Ba2Ta2O7 (Cmcm, orthorhombic) (temperature: 1600) was studied in PET-MAD, by classical dynamics at 300 K, where its linear thermal expansion at 300 K in dynamics under a universal potential equals 11.8 10⁻⁶/K.
ZrTa2B6 (P6/mmm) (temperature: 1600) was studied in PET-MAD, by classical dynamics at 300 K, where its linear thermal expansion at 300 K in dynamics under a universal potential equals 9.3 10⁻⁶/K.
Within PET-MAD, by classical dynamics at 300 K, CoAlSi (Pnma, orthorhombic) (temperature: 1600) is found to have a linear thermal expansion at 300 K in dynamics under a universal potential of 10.7 10⁻⁶/K.
Within PET-MAD, by classical dynamics at 300 K, monoclinic zinc tungstate (temperature: 1600) is found to have a linear thermal expansion at 300 K in dynamics under a universal potential of 10.9 10⁻⁶/K.
chalcopyrite LiGaTe2 (I-42d) (temperature: 800) was studied in PET-MAD, by classical dynamics at 300 K, where its linear thermal expansion at 300 K in dynamics under a universal potential equals 15.6 10⁻⁶/K.
ZrVF6 (Fm-3m, cubic) (temperature: 800) was studied in PET-OMat, by classical dynamics at 300 K, where its linear thermal expansion at 300 K in dynamics under a universal potential equals -1.9 10⁻⁶/K.